| formula | symmetry | method | largest site-resolved magnetic moment [μB] | μ$_{0M}$ [T] | magnitude of the spin polarisation P at the Fermi energy [%] | energy of the lowest non-ferromagnetic order relative to the ferromagnetic state [meV per magnetic atom] |
|---|---|---|---|---|---|---|
| LaFe$_{5}$As$_{3}$ | P2$_{1}$/m | DFT-r2SCAN | 3.01 | 1.14 | 7 | 9.9 |